At the r²SCAN+rVV10 level, Cu (110) [Fm-3m] deposited on CuI (110) [F-43m] shows a shortest distance across the interface of 2.48 angstrom and an interface dipole potential of 0.228 eV.

According to DFT (PBEsol), HfNi2Si2 (I4/mmm) has a mean atomic volume of 13.2 Å³/atom.

At the r²SCAN+rVV10 level, NaCl (100) [Fm-3m] deposited on Cu2ZnSnS4 (001) [I-4], fit 2 shows a work of separation per unit area of 0.452 J/m^2 and a shortest distance across the interface of 2.52 angstrom.

At the r²SCAN+rVV10 level, ScS (100) [Fm-3m] deposited on PdGa (100) [P213] shows a work of separation per unit area of 1.32 J/m^2, a shortest distance across the interface of 2.53 angstrom and a contact potential difference Φ(ScS) − Φ(PdGa) of -1.73 eV.

According to r²SCAN+rVV10 with HSE06 band edges, a FeSn (0001) [P6/mmm]/CaI2 (0001) [P-3m1] Schottky contact (remark: this method failed a lab check: a barrier's change between two metals on one substrate) has an electron barrier height of 1.82 eV and a hole barrier height of 2.46 eV.

According to r²SCAN+rVV10, Ar (111) [Fm-3m] deposited on ZrO2 (110) [P21/c] has a work of separation per unit area of 0.215 J/m^2, a shortest distance across the interface of 3.04 angstrom and an interface dipole potential of -0.499 eV.

At the HSE06 with spin–orbit coupling level, the junction between Ge and Si0.1875Ge0.8125 (substrate: Ge(110)) shows an Ec(Si0.1875Ge0.8125) - Ec(Ge) of -0.0407 eV, an Ev(Ge) - Ev(Si0.1875Ge0.8125) of 0.129 eV, a theoretical band gap of Ge of 0.716 eV and a theoretical band gap of Si0.1875Ge0.8125 of 0.804 eV.

At the r²SCAN+rVV10 level, K2O (111) [Fm-3m] deposited on Sm2O2Se (01-11) [P-3m1] shows a work of separation per unit area of 0.253 J/m^2, a shortest distance across the interface of 2.81 angstrom and an interface dipole potential of -0.708 eV.

At the HSE06 with r²SCAN's spin-orbit shift level, monolayer Mo0.25W0.75Te2 stacked on monolayer WSTe shows a theoretical band gap of WSTe of 1.65 eV and a theoretical band gap of Mo0.25W0.75Te2 of 1.22 eV.

According to r²SCAN with HSE06 band edges, the AlP (001)–HfSi interface (remark: this method failed a lab check: a barrier's change between two contacts on one III–V crystal; this method failed a lab check: a barrier's change between two nitrides or other such compounds on Si or Ge) has an electron barrier height of 0.263 eV and a hole barrier height of 1.99 eV.

According to r²SCAN+rVV10 with HSE06 band edges, Fm-3m Cu(100) on Fd-3m Y2Ti2O7(100) (remark: this method failed a lab check: a barrier's change between two metals on one substrate) has an electron barrier height of 1.36 eV and a hole barrier height of 3.15 eV.

At the r²SCAN with HSE06 band edges level, a Sb3Ta/amorphous HfO2 gate stack (remark: a learned potential made the glass; doubtful) shows a hole barrier height of 3.32 eV.

According to r²SCAN+rVV10 with HSE06 band edges, SrTiO3 (110) [Pm-3m] on a KErS2 (10-14) [R-3m] substrate (remark: 4f levels left out) has an Ev(SrTiO3) - Ev(KErS2) of -2.04 eV and an Ec(SrTiO3) - Ec(KErS2) of -1.91 eV.

At the r²SCAN+rVV10 with HSE06 band edges level, KCl (100) [Fm-3m] on a RbF (100) [Fm-3m] substrate shows an Ev(KCl) - Ev(RbF) of 0.669 eV and an Ec(KCl) - Ec(RbF) of -0.479 eV.

According to r²SCAN with HSE06 band edges, the BeTe (001)–YAs interface (remark: this method failed a lab check: a barrier's change between two contacts on one III–V crystal; this method failed a lab check: a barrier's change between two nitrides or other such compounds on Si or Ge) has an electron barrier height of 1.53 eV and a hole barrier height of 0.877 eV.

At the r²SCAN+rVV10 with HSE06 band edges level, NaCl (100) [Fm-3m] on a Cu3NbSe4 (100) [P-43m] substrate shows an Ev(NaCl) - Ev(Cu3NbSe4) of -2.73 eV and an Ec(NaCl) - Ec(Cu3NbSe4) of 1.80 eV.